Simulation summary

Crystal; Case; Theory; Remark; Deepest penetration of the xenon projectile beneath the uppermost slab atom (negative if it stays above that atom) [angstrom]; Shortest distance reached between the projectile and any platinum atom [angstrom]; Largest kinetic energy acquired by a recoiling Pt atom of the target [eV]
pristine Pt(111); one impact of a neutral 4 eV Xe atom, 45° off-normal incidence, aimed along a line 1.40 Å from one top-layer Pt atom and 1.12 Å from another, substrate temperature 0 K; r²SCAN molecular dynamics; one trajectory, not a mean; -1.94; 2.45; 0.30